{"formula": "SnC", "sg": "R-3m", "case": "Sb substituting for Sn, 1 in 14", "xc": "TPSS", "remark": "doubtful: it includes the strain energy of another functional's geometry", "substitution energy [eV]": 1.1}
{"formula": "Ga₄In₄As₃Sb₅", "sg": "Pmm2, No. 25", "case": "S-on-As substitution (site 3 of 3), 1 in 6", "xc": "DFT (LDA)", "remark": "doubtful: it includes the strain energy of another functional's geometry", "substitution energy [eV]": -0.2}
{"formula": "BaMnNiP2", "sg": "I-4m2", "case": "Cr substituting for Mn, 1 in 5", "xc": "DFT (r2SCAN)", "substitution energy [eV]": 0.0}
{"formula": "B11 TiAg", "sg": "P4/nmm", "case": "Cd substituting for Ti, 1 in 16", "xc": "hybrid DFT (HSE06)", "substitution energy [eV]": 1.0}
{"formula": "AlGa₃In₂As₆", "sg": "P2, No. 3", "case": "Sn-on-Ga substitution (site 1 of 2), 1 in 6", "xc": "PBEsol+D3", "remark": "doubtful: it includes the strain energy of another functional's geometry", "substitution energy [eV]": 1.0}
{"formula": "Ga₃In₃P₂As₄", "sg": "P3m1, No. 156", "case": "Si-on-In substitution (next to 4 P), 1 in 9", "xc": "hybrid DFT (HSE06)", "remark": "doubtful", "substitution energy [eV]": 1.3}
{"formula": "Cd4Zn2S5Se", "sg": "P3m1", "case": "Sb substituting for Cd (site 1 of 4), 1 in 12", "xc": "hybrid DFT (HSE06)", "remark": "doubtful: it includes the strain energy of another functional's geometry", "substitution energy [eV]": 3.1}
{"formula": "Ca₂NI", "sg": "P6₃/mmc, No. 194", "case": "Sr-on-Ca substitution, 1 in 16", "xc": "AM05", "remark": "doubtful: it includes the strain energy of another functional's geometry", "substitution energy [eV]": 0.2}
{"formula": "YB₄", "sg": "P4/mbm, No. 127", "case": "Lu-on-Y substitution, 1 in 8", "xc": "DFT-PBEsol", "substitution energy [eV]": 0.4}
{"formula": "TiSi2", "sg": "P3212", "case": "Nb substituting for Ti, 1 in 9", "xc": "hybrid DFT (HSE06)", "remark": "doubtful: it includes the strain energy of another functional's geometry", "substitution energy [eV]": -0.3}
{"formula": "GaCoMo", "sg": "F-43m, No. 216", "case": "Ni-on-Co substitution, 1 in 8", "xc": "DFT (LDA)", "remark": "doubtful", "substitution energy [eV]": 0.6}
{"formula": "Ni₂Ge", "sg": "P6₃/mmc, No. 194", "case": "Be-on-Ni substitution (14-fold site), 1 in 24", "xc": "DFT-PBEsol", "substitution energy [eV]": 0.2}
{"formula": "HgTe", "sg": "P3₂21, No. 154", "case": "As-on-Hg substitution, 1 in 12", "xc": "hybrid DFT (HSE06)", "remark": "doubtful: it includes the strain energy of another functional's geometry", "substitution energy [eV]": 1.7}
{"formula": "Rh₃ScB₄", "sg": "P6₃/m, No. 176", "case": "Y-on-Sc substitution, 1 in 4", "xc": "vdW-DF2", "remark": "doubtful: it includes the strain energy of another functional's geometry", "substitution energy [eV]": 0.5}
{"formula": "CsK4CuO2Se", "sg": "P4/mmm", "case": "F substituting for O, 1 in 8", "xc": "SevenNet-l3i5 (machine-learned potential)", "substitution energy [eV]": -1.4}
{"formula": "zinc-blende GaAs", "sg": "F-43m", "case": "Ta substituting for Ga, 1 in 16", "xc": "DFT-PBEsol", "substitution energy [eV]": 2.6}
{"formula": "Ag₂CaO₄", "sg": "I4₁/a, No. 88", "case": "Pd-on-Ag substitution, 1 in 8", "xc": "AM05", "remark": "doubtful: it includes the strain energy of another functional's geometry", "substitution energy [eV]": -0.6}
{"formula": "AlRu₂Nb", "sg": "Fm-3m, No. 225", "case": "Ga-on-Ru substitution, 1 in 16", "xc": "OFR2", "substitution energy [eV]": 2.0}
{"formula": "SnSi₂N₄", "sg": "Cc, No. 9", "case": "C-on-N substitution (site 2 of 4), 1 in 16", "xc": "vdW-DF-cx", "remark": "doubtful: it includes the strain energy of another functional's geometry", "substitution energy [eV]": 3.1}
{"formula": "M'-type TaGdO₄", "case": "vanadium-on-Ta substitution, 1 in 4", "xc": "SOGGA", "remark": "doubtful: it includes the strain energy of another functional's geometry", "substitution energy [eV]": 2.1}
{"formula": "Mg₂B", "sg": "P-3m1, No. 164", "case": "Ga-on-B substitution, 1 in 18", "xc": "rev-vdW-DF2", "remark": "doubtful: it includes the strain energy of another functional's geometry", "substitution energy [eV]": 1.6}
{"formula": "CrB-type YSi", "sg": "Cmcm, No. 63", "case": "As-on-Si substitution, 1 in 16", "xc": "DFT (LDA)", "remark": "doubtful: it includes the strain energy of another functional's geometry", "substitution energy [eV]": -0.6}
{"formula": "TaBi₃O₇", "sg": "C222₁, No. 20", "case": "W-on-Ta substitution, 1 in 4", "xc": "r2SCAN+D3(BJ)", "remark": "doubtful: it includes the strain energy of another functional's geometry", "substitution energy [eV]": 3.6}
{"formula": "MgAu8Al2", "sg": "P-1", "case": "Si substituting for Al, 1 in 6", "xc": "PET-MAD-S 1.6 (machine-learned potential)", "substitution energy [eV]": 1.3}